{"compound": "SnSb₃Te₆", "space_group": "Cm", "system": "two-dimensional structure, layer number N = 1", "method": "rVV10", "DOS within ~0.2 eV of E_F [states/eV per atom]": 0.442}
{"compound": "SrBe2N2", "space_group": "I4/mcm", "system": "(100) surface, 11.2 Å film", "method": "HSE12", "remark": "doubtful: it includes the strain energy of another functional's geometry", "surface energy γ [J m-2]": 2.27}
{"compound": "Pd₃Ni₂", "space_group": "C2/c", "method": "SevenNet-l3i5 (machine-learned potential)", "average volume per atom [Å^3/atom]": 13.8}
{"compound": "Cd₂ZnSe₃", "space_group": "Cmc2₁", "system": "(110) surface, 8.2 Å thick", "method": "GAM", "conduction band minimum below the vacuum level [eV]": 4.01}